NiSi [Pnma], La migration by the vacancy mechanism, on Si's site, paired with a vacancy of Si, axes b < a < c
functional: optB86b-vdW on r²SCAN geometries
remark: the same calculation in r2SCAN missed its lab check; may not be converged with the cell's size; an upper bound
activation energy of diffusion at a fixed vacancy concentration: -0.31 eV

iridium monosilicide (IrSi) [Pnma], vacancy-mediated migration of germanium, replacing silicon, paired with a silicon vacancy, b the shortest and c the longest axis
functional: r2SCAN
remark: this method missed its lab check
activation energy of diffusion at a fixed vacancy concentration: 1.23 eV

niobium mononitride (NbN) [P-6m2], vacancy-mediated migration of indium, on the Nb sublattice, in a pair with one Nb vacancy
functional: PBEsol on r²SCAN geometries
remark: the same calculation in r2SCAN missed its lab check
activation energy of diffusion at a fixed vacancy concentration: 2.67 eV

TaB2 [P6/mmm], Ga migration by the vacancy mechanism, on Ta's site, paired with a vacancy of Ta
functional: RPBE on r²SCAN geometries
remark: the same calculation in r2SCAN missed its lab check
activation energy of diffusion at a fixed vacancy concentration: 4.14 eV

molybdenum monocarbide (MoC) [P-6m2], vacancy-mediated migration of rhenium, on the Mo sublattice, in a pair with one Mo vacancy
functional: r2SCAN
remark: this method missed its lab check; a structure wasn't relaxed in its final electronic state
activation energy of diffusion at a fixed vacancy concentration: 3.25 eV

ZrSi2 [Cmcm], Sc migration by the vacancy mechanism, on Zr's site, paired with a vacancy of Zr, axes c < a < b
functional: PBEsol on r²SCAN geometries
remark: the same calculation in r2SCAN missed its lab check
activation energy of diffusion at a fixed vacancy concentration: 5.26 eV

OsAl [Pm-3m], vacancy-mediated migration of zirconium, on the Al sublattice, in a pair with one Al vacancy
functional: RPBE on r²SCAN geometries
remark: the same calculation in r2SCAN missed its lab check; an upper bound
activation energy of diffusion at a fixed vacancy concentration: 3.51 eV

TiTaN2 [I41/amd], Zn migration by the vacancy mechanism, an ordered alloy, on N's site, paired with a vacancy of N
functional: PBEsol on r²SCAN geometries
remark: the same calculation in r2SCAN missed its lab check
activation energy of diffusion at a fixed vacancy concentration: 1.96 eV

tantalum heminitride (Ta2N) [P-31m], vacancy-mediated migration of hafnium, on the Ta sublattice, in a pair with one Ta vacancy
functional: PBEsol on r²SCAN geometries
remark: the same calculation in r2SCAN missed its lab check
activation energy of diffusion at a fixed vacancy concentration: 3.67 eV

divanadium nitride (V2N) [P-31m], vacancy-mediated migration of calcium, on the V sublattice, in a pair with one V vacancy
functional: r2SCAN
remark: this method missed its lab check
activation energy of diffusion at a fixed vacancy concentration: 2.10 eV

Ni2Al3 [P-3m1], vacancy-mediated migration of calcium, on the Ni sublattice, in a pair with one Ni vacancy
functional: r2SCAN
remark: this method missed its lab check; an upper bound
activation energy of diffusion at a fixed vacancy concentration: 0.87 eV

tungsten monocarbide (WC) [P-6m2], vacancy-mediated migration of beryllium, on the C sublattice, in a pair with one C vacancy
functional: RPBE on r²SCAN geometries
remark: the same calculation in r2SCAN missed its lab check
activation energy of diffusion at a fixed vacancy concentration: 2.59 eV

RhAl [Pm-3m], Ca migration by the vacancy mechanism, on Rh's site, paired with a vacancy of Rh
functional: r2SCAN
remark: this method missed its lab check; may not be converged with the cell's size; an upper bound
activation energy of diffusion at a fixed vacancy concentration: 3.37 eV

Ru2Al3 [I4/mmm], vacancy-mediated migration of rhenium, on the Ru sublattice, in a pair with one Ru vacancy
functional: r2SCAN
remark: this method missed its lab check
activation energy of diffusion at a fixed vacancy concentration: 2.85 eV

tantalum mononitride (TaN) [P-62m], vacancy-mediated migration of calcium, on the Ta sublattice, in a pair with one Ta vacancy
functional: RPBE on r²SCAN geometries
remark: the same calculation in r2SCAN missed its lab check; may not be converged with the cell's size
activation energy of diffusion at a fixed vacancy concentration: 3.95 eV

IrAl [Pm-3m], vacancy-mediated migration of lithium, on the Ir sublattice, in a pair with one Ir vacancy
functional: optB86b-vdW on r²SCAN geometries
remark: the same calculation in r2SCAN missed its lab check; may not be converged with the cell's size; an upper bound
activation energy of diffusion at a fixed vacancy concentration: 4.47 eV

niobium subnitride (Nb2N) [P-31m], vacancy-mediated migration of vanadium, on the Nb sublattice, in a pair with one Nb vacancy
functional: RPBE on r²SCAN geometries
remark: the same calculation in r2SCAN missed its lab check
activation energy of diffusion at a fixed vacancy concentration: 2.74 eV

niobium(IV) carbide (NbC) [Fm-3m], vacancy-mediated migration of lanthanum, on the Nb sublattice, in a pair with one Nb vacancy
functional: PBEsol on r²SCAN geometries
remark: the same calculation in r2SCAN missed its lab check; the ideal crystal is unstable in this method; may not be converged with the cell's size; an upper bound
activation energy of diffusion at a fixed vacancy concentration: 3.63 eV

ZrN [Fm-3m], Fe migration by the vacancy mechanism, on Zr's site, paired with a vacancy of Zr
functional: PBEsol on r²SCAN geometries
remark: the same calculation in r2SCAN missed its lab check
activation energy of diffusion at a fixed vacancy concentration: 2.90 eV

niobium trialuminide (NbAl3) [I4/mmm], vacancy-mediated migration of zinc, on the Al sublattice, in a pair with one Al vacancy
functional: PBEsol on r²SCAN geometries
remark: the same calculation in r2SCAN missed its lab check
activation energy of diffusion at a fixed vacancy concentration: 1.15 eV

MoSi2 [I4/mmm], Rh migration by the vacancy mechanism, starting from Rh on Si's site and a vacancy of Si, whose lowest pair has Rh moved to Mo's site
functional: PBEsol on r²SCAN geometries
remark: the same calculation in r2SCAN missed its lab check; may not be converged with the cell's size; an upper bound
activation energy of diffusion at a fixed vacancy concentration: 0.39 eV

dinickel silicide (Ni2Si) [Pnma], vacancy-mediated migration of tin, replacing nickel, paired with a nickel vacancy, b the shortest and c the longest axis
functional: PBEsol on r²SCAN geometries
remark: the same calculation in r2SCAN missed its lab check; an upper bound
activation energy of diffusion at a fixed vacancy concentration: 1.00 eV

titanium trialuminide (TiAl3) [I4/mmm], vacancy-mediated migration of potassium, on the Al sublattice, in a pair with one Al vacancy
functional: RPBE on r²SCAN geometries
remark: the same calculation in r2SCAN missed its lab check
activation energy of diffusion at a fixed vacancy concentration: 0.75 eV

zirconium boride (ZrB2) [P6/mmm], vacancy-mediated migration of vanadium, on the Zr sublattice, in a pair with one Zr vacancy
functional: PBEsol on r²SCAN geometries
remark: the same calculation in r2SCAN missed its lab check; may not be converged with the cell's size
activation energy of diffusion at a fixed vacancy concentration: 5.40 eV